Calculations on W₃MoO₁₂ (I4mm, tetragonal) (under 3 GPa) with hybrid DFT (HSE06) yield a relative volume change of -2.040 %.
Calculations on Nb₃Si₅C₈ (P3m1, trigonal) (under 2 GPa) with DFT (r2SCAN) yield a relative volume change of -0.952 %.
With DFT (r2SCAN), we obtain for Ga₂TeS (P4/mmm, tetragonal) (under 2 GPa) a relative volume change of -2.886 %.
Calculations on Ti₂SnSe₆ (P-31m, trigonal) (under 2 GPa) with r2SCAN+D3(BJ) yield a relative volume change of -5.013 %.